DFT results

| compound | space group | system | theory | remark | result |
|---|---|---|---|---|---|
| clean Cu(111) | - | O atom (in ClMoO2; bonded to Mo, and to Cu of the surface; one of 2 alike) of the adsorbed product of the step MoO2Cl2 → MoO2Cl* + Cl*, 1.14 nm⁻² coverage | r2SCAN ΔSCF on r2SCAN+rVV10 geometries | its lab check passed, but had no case like this; the product may have lower forms | EB(O 1s) (EF = 0, calibrated to one experimental line) 530.05 eV |
| second transition state in the aqueous cleavage of the W-O bond of WO2(OH)-OWO2OH (a cluster model of WO3) by H2O2 (keeping its O-O bond) | - | 3 further explicit waters, etchant at 1 mol/L, a path on which the metal first binds the new group; at this point: H transfer | B3LYP-D4/C-PCM | - | length of the W–O bond to the leaving group 2.324 angstrom; absolute value of the imaginary frequency 691 cm^-1 |
| an isolated pair of neutral Ne and Au atoms | - | lowest electronic state found, relative to the separate atoms | scalar-relativistic Hartree-Fock | not checked against measurements | interaction energy at a separation of 0.6 Å 660.9 eV; interaction energy at a separation of 0.7 Å 387.0 eV; interaction energy at a separation of 0.8 Å 237.4 eV; interaction energy at a separation of 0.9 Å 148.9 eV; interaction energy at a separation of 1 Å 94.72 eV; interaction energy at a separation of 1.1 Å 60.94 eV |
| H diffusing outward at the Ru(10-10) surface | - | areal density 1.4 H atoms/nm², from the strongest binding site no more than 2.15 Å below the surface to the strongest one on it, ignoring tunnelling | r2SCAN+rVV10 + harmonic transition-state theory on rescaled rev-vdW-DF2 geometries and vibrations | - | common logarithm of the first-order rate constant (s⁻¹) at 200 °C 11.2; common logarithm of the first-order rate constant (s⁻¹) at 300 °C 11.5; common logarithm of the first-order rate constant (s⁻¹) at 400 °C 11.8 |
| missing O atom near the interface of amorphous Al2O3 with amorphous InGaZnO4 | - | within a-Al2O3, 5.1 Å beyond interface 2, first shell of 3 Al | TASK | one site in one model; one charge is only metastable; includes a wider rearrangement of the stack; not converged with the cell's size; a lower structure may be missing; the same calculation in HSE06 missed its lab check | ε(+2/+1) − E_VBM, a-InGaZnO4 4.52 eV; ε(+2/0) − E_VBM, a-InGaZnO4 3.50 eV |
| zirconium | P63/mmc | substitutional Ni dopant (NiZr) | r²SCAN | - | magnetic moment on the Ni atom 0.0 μB; Ω_rel -15.5 Å³; nearest Ni–Zr separation 3.03 angstrom |
| α-cristobalite SiO2(101) with 4.9 single silanols per nm² | - | reaction Mg-O-H* + HfCl4 → Mg-O-HfCl3* + HCl (next cycle's ligand exchange; following O-H* + MgCp2 → O-Mg(C5H5)* + CpH and then O-Mg(C5H5)* + H2O → O-Mg(OH)* + CpH; the grafted Mg is bonded to two O and one OH of the surface), 1.63 nm² cell | ωB97M-V//r2SCAN+rVV10 | not checked against measurements; other bonds change too; the reference surface relaxed to a lower form | reactant adsorption energy (negative if bound) -2.36 eV; ΔE_rxn from the separated reactants to the separated products -0.14 eV; ΔE_rxn from the separated reactants to the adsorbed products, prior to desorption -0.53 eV; energy cost of desorbing the gaseous product from the surface 0.39 eV |
| isolated neutral S–Y diatomic system | - | b = 0 trajectory on the lowest electronic state found, as a function of relative translational energy | scalar-relativistic LDA | not checked against measurements | minimum internuclear distance at a collision energy of 1000 eV 0.530 angstrom; minimum internuclear distance at a collision energy of 3000 eV 0.3564 angstrom |
| the gas-phase reaction InCl2(OMe) → InCl2 + OMe | - | - | a collision-limit estimate on PBE0-D3(BJ) | not checked against measurements | log₁₀ of the upper-bound high-pressure-limit rate coefficient in s⁻¹ at 200 °C -10.2; log₁₀ of the upper-bound high-pressure-limit rate coefficient in s⁻¹ at 300 °C -5.2; log₁₀ of the upper-bound high-pressure-limit rate coefficient in s⁻¹ at 400 °C -1.7 |
| polar orthorhombic (Pca21) HfO2 with Lu on 6.25% of the cation sites and Ta on 6.25% of the cation sites | - | stress-free, one quasi-random Hf28Lu2Ta2O64 cell, uniform polarization reversal with the polar and spacer layers swapping roles | HSE06 on r2SCAN+rVV10 geometries | another path to the same state is lower | computed E_gap (at the transition state) 5.83 eV |
| rutile GeO2 | P42/mnm | N on O's site next to a vacancy of O, in the lowest form on its migration path | PBEsol | a rival form or path lies close; not checked against measurements | relaxation volume of the defect with charge +1, electron chemical potential at the VBM 3.7 Å³; relaxation volume of the defect with charge +1, electron chemical potential at the CBM 11.9 Å³ |
| the gas-phase reaction WF5(OH) → WF4(OH) + F | - | - | a collision-limit estimate on CCSD(T)//PBE0-D3(BJ) | not checked against measurements | log₁₀ of the upper-bound high-pressure-limit rate coefficient in s⁻¹ at 200 °C -33.7; log₁₀ of the upper-bound high-pressure-limit rate coefficient in s⁻¹ at 300 °C -24.9; log₁₀ of the upper-bound high-pressure-limit rate coefficient in s⁻¹ at 400 °C -18.6 |
| niobium trialuminide | I4/mmm | cleavage along the (001) plane, D0₂₂ phase | r²SCAN | this method missed its lab check; may depend on the slab's thickness; leaves out plastic flow and lattice trapping | lowest mode-I Griffith critical stress intensity KG among all crack-front directions 1.12 MPa m^0.5; mode I critical stress intensity factor from the Griffith criterion, maximized over crack-front directions 1.13 MPa m^0.5 |
| dissociative ionization of gaseous SbHCl2 into SbCl2 + H⁺ + 2 e⁻ by electron impact | - | - | CCSD(T)//ωB97X-D3(BJ) | not checked against measurements | thermodynamic threshold (T = 0 K) 16.21 eV |
| zinc-blende SiGe | - | Ru substituting for Si (RuSi), alloy with ordered site occupancies, energetically preferred defect structure taken separately for each charge | DD-r2SCAN | the same atoms are lower as another defect; not checked against measurements | one third of the trace of the isotropic elastic dipole tensor, Tr(P)/3, in the 0 charge state (positive if the defect expands the lattice) -0.4 eV |
| a-Al2O3 with OH coverage of 7.2 nm⁻² | - | Al atom (in C2H6Al; bonded to 2 C, and to 2 O of the surface) of reacted AlMe3 (split into C2H6Al (on O) and CH3 (on Al)), 0.90 nm⁻² coverage | r2SCAN ΔSCF on r2SCAN+rVV10 geometries | its lab check passed, but had no case like this; one small patch, and a learned potential made the glass; the surface is metastable, as it has a lower form; other products may be lower | Al 2p3/2 chemical shift referenced to the substrate's own Al 2p3/2 line -0.85 eV; Al 2p3/2 CLS in the initial-state approximation, relative to the substrate peak -0.93 eV; final-state (screening) contribution to the Al 2p3/2 binding energy shift from the substrate line 0.08 eV |